Simulation summary

bare Ru(0001), (cyclopentadienyl)tris(dimethylamido)hafnium adsorbed on a full inhibitor layer of pyridine (bound by pyridine → pyridine*; 2.5 per nm²), 1.57 nm² cell, gas at 10 Pa / transition-state theory on optB88-vdW//r2SCAN+rVV10 (remark: not checked against measurements; with estimated vibrations) / log₁₀ of the equilibrium fractional surface coverage of the undissociated molecule at 250 °C, reactions excluded -5.8
adsorbate-free Si0.5Ge0.5(100) with p(2×2) dimer buckling, SiHCl3 adsorbed, 1.22 nm² cell / r2SCAN+rVV10 (remark: one random arrangement of the alloy) / Δμ_z of the cell on adsorption, with z along the outward normal and positive meaning positive end outward 0.06 e Å / ΔE_ZPE of adsorption 0.01 eV / harmonic entropy change of adsorption, ΔS_ads(250 °C, 1 bar) -151 J/(mol K)